First-principles data

| Crystal | Symmetry | experiment | Functional | Result |
|---|---|---|---|---|
| orthorhombic HfMoN₂ | Pnma, No. 62 | - | r²SCAN | density 11.61 g/cm³; energy above competing phases 9 meV/atom; cohesive energy 6.68 eV/atom; states at Fermi level 0.25 per eV per atom |
| FeSi-type CoSi | - | density = 6.65 g/cm³ (cubic) | LDA | density 7.02 g/cm³; energy above competing phases -146 meV/atom; states at Fermi level 0.15 per eV per atom |